Calculated properties

Task: estimate the PET-OMAD-S (machine-learned potential) result for a neutral Se vacancy (site 1 of 6) in WMo₃S₂Se₆ in #6 (pure-element reservoirs, 24-atom supercell) (remark: doubtful: it includes the strain energy of another functional's geometry).
Answer: E_f 3.00 eV

Task: estimate the r2SCAN result for ZrFeSb in P63mc.
Answer: formation energy -0.39 eV/atom